Calculated properties

Al$_{2}$AsP in P$\bar{4}$m2, [001] axis strained uniaxially by -1.5% by PET-OMAD-S (machine-learned potential) -> strain energy per atom 0.981 meV per atom, σ$_{uniaxial}$ (tensile > 0) -0.979 GPa